DFT results

## (11-20)-oriented trigonal BaIrPdO6 surface (P312, #149), 10.5 Å film
r2SCAN results
density of states N(E) averaged over approximately E_F ± 0.2 eV: 0.302 states/eV per atom
spin polarisation in the vicinity of the Fermi level: 42.20 %
highest spin moment of any atom: 0.525 μ_B

## monoclinic TiPd2Au4 (C2/m, #12)
PBEsol results
density of states N(E) averaged over approximately E_F ± 0.2 eV: 0.510 states/eV per atom
shear modulus (VRH average): 57.40 GPa
modulus of elasticity (Hill average): 156.2 GPa
VRH Poisson's ratio: 0.360
polycrystalline longitudinal elastic wave velocity v_l: 4.100 km s⁻¹
v_t (polycrystal): 1.917 km s⁻¹